Simulation summary

## orthorhombic Ta6W5Al in Immm, orthorhombic
DFT (r2SCAN) results
atomic volume: 17 A^3/atom

## Li2SnI4 in P-1, C2/m order
DFT (PBEsol) results
lattice constant a: 4.384 Å
b: 7.321 Å
unit cell dimension c: 8.142 Å
density: 4.651 g/cm^3
mean nearest-neighbour (NN) spacing: 2.917 Å